HSE predicts that trigonal Ba3Au2Hg2As4 (barium gold mercury arsenide) (P-3m1) has a G_VRH of 27.55 GPa, an E_Hill of 70.27 GPa, an elastic stiffness c11 of 114.1 GPa, an elastic stiffness c12 of 37.09 GPa, an elastic stiffness c13 of 25.89 GPa and an elastic stiffness c33 of 75.88 GPa.

PET-OMat-S (machine-learned potential) gives trigonal In5AlN4As2 (P3m1) a G_VRH of 24.60 GPa, an E_Hill of 67.19 GPa, an elastic stiffness c11 of 105.9 GPa, an elastic stiffness c12 of 65.91 GPa, an elastic stiffness c13 of 64.97 GPa and an elastic stiffness c33 of 157.8 GPa.

GFN1-xTB (tight binding) predicts that RuIr7 (Fm-3m) has a G_VRH of 120.0 GPa, an E_Hill of 302.5 GPa, an elastic stiffness c11 of 355.4 GPa, an elastic stiffness c12 of 138.3 GPa, an elastic stiffness c44 of 128.3 GPa and a polycrystalline Poisson's ratio ν (Hill average) of 0.261.

MACE-MPA-0 (machine-learned potential) gives tetragonal Cu2SiO4 (I-42d) a G_VRH of 26.42 GPa, an E_Hill of 73.64 GPa, an elastic stiffness c11 of 148.6 GPa, an elastic stiffness c12 of 116.4 GPa, an elastic stiffness c13 of 102.6 GPa and an elastic stiffness c33 of 119.2 GPa.

PET-OMat-S (machine-learned potential) gives Al4BAs5 (R3m) a G_VRH of 42.07 GPa, an E_Hill of 105.7 GPa, an elastic stiffness c11 of 128.6 GPa, an elastic stiffness c12 of 44.93 GPa, an elastic stiffness c13 of 36.52 GPa and an elastic stiffness c33 of 160.1 GPa.

PET-MAD-S 1.6 (machine-learned potential) predicts that monoclinic In3Ga2P2Bi3 (C2) has a G_VRH of 24.82 GPa, an E_Hill of 62.98 GPa, a polycrystalline Poisson's ratio ν (Hill average) of 0.269, a polycrystalline longitudinal sound velocity of 3.490 km/s, a polycrystalline transverse sound velocity of 1.963 km/s and a Debye temperature from elastic constants of 208.7 K.

PET-MAD-S 1.6 (machine-learned potential) gives Al4N3P (P-43m) a G_VRH of 101.1 GPa, an E_Hill of 252.9 GPa, an elastic stiffness c11 of 256.0 GPa, an elastic stiffness c12 of 125.6 GPa, an elastic stiffness c44 of 135.6 GPa and a polycrystalline Poisson's ratio ν (Hill average) of 0.251.

PET-OMat-S+D3(BJ) (machine-learned potential) gives CuAu-ordered CuInS2 (P-4m2) a G_VRH of 24.09 GPa, an E_Hill of 65.13 GPa, an E − E(I-42d) of -0.12 meV per atom, a polycrystalline Poisson's ratio ν (Hill average) of 0.352, a polycrystalline longitudinal sound velocity of 4.677 km/s and a polycrystalline transverse sound velocity of 2.237 km/s.